DFT results

r²SCAN with semicore states predicts that a Zn atom (bonded to 4 O at 1.88 to 2.09 Å) in melt-quenched amorphous InGaZnO₄ (quench rate 3 K/ps) (no defects, quench #7) (remark: such values missed their lab check; a learned potential made the glass) has a ⁶⁷Zn quadrupolar coupling constant C_Q of 23.7 MHz.